Computed values

HSE06 gives Be3Al2Si5C8 (P3m1) a calculated minimum vertical gap between the valence and conduction bands of 2.47 eV.

HSE06 gives ilmenite-type TlSbO3 (R-3) a calculated minimum vertical gap between the valence and conduction bands of 3.51 eV.

PBE gives EuReMnB6 (Imm2) a formation energy from the elements of -0.45 eV per atom.

r2SCAN predicts that TaRe₂B₆ (#63) has a B0 of 322 GPa.

r2SCAN gives Ba₂YbReO₆ (#225) (remark: the magnetic order is undecided) a magnetization M of 0.10 Bohr magnetons per atom.

optB86b-vdW gives KCaAs (#194) a magnetization M of 0.00 Bohr magnetons per atom.

r2SCAN+U+rVV10 predicts that KMnCl₄ (#14) has a cell volume per atom of 26.4 Å³ per atom.

DD-RSH-CAM with spin-orbit coupling predicts that chalcopyrite CuGaS₂ has a calculated DD-RSH-CAM minimum direct gap minus fundamental gap of 0.00 eV.

r2SCAN gives Rb₂TcOF₄ (#123) a magnetization M of 0.38 Bohr magnetons per atom.

r2SCAN+rVV10 predicts that Li₃ZnInSi₂ (#160) has a calculated minimum vertical gap between the valence and conduction bands of 0.76 eV.

r2SCAN predicts that KIn₃S₄ (#97) has a formation energy from the elements of -0.85 eV per atom.

r2SCAN gives AgSiBTe₄ (#82) a magnetization M of 0.00 Bohr magnetons per atom.

PBE predicts that Fe₂O₃ (#5) has a maximum magnetic moment on an individual atom of 3.51 μB, a spontaneous magnetization of 0.53 T, an unsigned degree of spin polarisation at EF of 6 % and a lowest energy among non-FM spin configurations, referenced to FM of -258 meV per magnetic atom. When Fe2O3 (maghemite) is measured, the saturation magnetisation is 0.54 T. When Fe2O3 (α, corundum, R-3c) is measured, the ordered moment is 5 μB (for Fe).

r2SCAN predicts that Li₈O(BO₃)₂ (#2) has a calculated density of 2.15 g/cc, an energy relative to competing phases of 32 meV atom⁻¹ and a cohesive energy of 4.95 eV per atom.

r2SCAN+rVV10 gives Cs₂PbCdTe₄ (#121) a calculated density of 5.80 g/cc and a cohesive energy of 2.75 eV per atom.

r2SCAN predicts that Cs2CO3 (P21/c) has a magnetization M of 0.00 Bohr magnetons per atom.

r2SCAN gives LiPdF3 (R3c) a calculated band-gap energy of 2.12 eV.

RPBE gives K₄CrSe₂Cl₃ (#166) (compare: mixture) a RPBE equilibrium volume of 29.85 Å³ per atom, a RPBE formation energy of -1.427 eV per atom and a maximum local magnetic moment (RPBE) of 3.19 μB.

r2SCAN+U gives Fe3V3Mo2O18 (P3) a magnetization M of 0.00 Bohr magnetons per atom.

r2SCAN gives MgAl₂ (#141) a formation energy from the elements of 0.02 eV per atom.

r2SCAN predicts that Na2Ta4W5H10 (I4/mmm) has a magnetization M of 0.00 Bohr magnetons per atom.

r2SCAN+U predicts that NiMnAl₂O₆ (#146) has a B0 of 236 GPa.

r2SCAN gives ScFe₆Be₆ (#71) a formation energy from the elements of -0.06 eV per atom.

r2SCAN+U gives Li₃MnF₆ (#12) a cell volume per atom of 9.8 Å³ per atom.

r2SCAN+U predicts that Cr₇WO₁₂ (#148) has a formation energy from the elements of -2.27 eV per atom.

r2SCAN gives MnCrCl₄ (#43) a cell volume per atom of 22.4 Å³ per atom.

r2SCAN predicts that HgBF₄ (#187) has a calculated density of 4.77 g/cc and a cohesive energy of 4.17 eV per atom.

r2SCAN gives LiNbO₃ (#46) a magnetization M of 0.00 Bohr magnetons per atom.

r2SCAN+rVV10 predicts that K₂RuBr₆ (#139) has a calculated density of 4.10 g/cc, an energy relative to competing phases of -54 meV atom⁻¹ and a cohesive energy of 3.06 eV per atom.

vdW-DF-cx predicts that ZrTiCl (P-3m1) has a calculated density of 4.78 g/cc and a N(EF) of 1.02 per eV per atom.

r2SCAN gives Tm4AuN3 (Cmcm) a formation energy from the elements of -1.77 eV per atom.

PBE predicts that Tl3SbS3 (R3m) has a cell volume per atom of 30.4 Å³ per atom.